orthorhombic HfYKS4 (001) surface (#51) by r2SCAN => ionization energy 4.3 eV
monoclinic PtCa8Ge15O40 (#5) by r2SCANh => theoretical band gap with spin-orbit coupling 3.97 eV, density 5.37 g/cm³, energy above competing phases -1 meV/atom
Mg4HgV3P16O48 (P-1) by r2SCAN+U (remark: the magnetic order is undecided) => net moment 0.1 μB/atom
tetragonal Ga3IrRu3Si2 (001) surface (#107), slab: large by r2SCAN => adsorption energy of H by r2SCAN -0.31 eV, adsorption energy of CO by r2SCAN -1.09 eV, adsorption energy of H less that of CO by r2SCAN 0.78 eV